DFT results

r²SCAN+rVV10 predicts that a bilayer of boron phosphide on MoSSe (Se-Mo-S from the bottom) with its upper layer shifted 5/12 of the cell's long diagonal from AbA Ab stacking (sites lettered from the bottom, anions in capitals, strained to a common lattice, AbA Bc is at 1/3) (remark: not checked against measurements) has an E_rel vs. AbA Bc stacking of 8.69 meV per unit cell, a distance from the top atomic plane of the lower layer to the bottom atomic plane of the upper layer of 3.415 Å and an out-of-plane potential difference (top minus bottom, in vacuum) of -559.3 mV.
rev-vdW-DF2 in Quantum ESPRESSO on VASP's geometries gives a bilayer of boron phosphide on WSSe (Se-W-S from the bottom) midway between AbA Bc and AbA Ca stacking (sites lettered from the bottom, anions in capitals, strained to a common lattice) (remark: not checked against measurements; sensitive to the choice of valence shells) an E_rel vs. AbA Bc stacking of 26.73 meV per unit cell.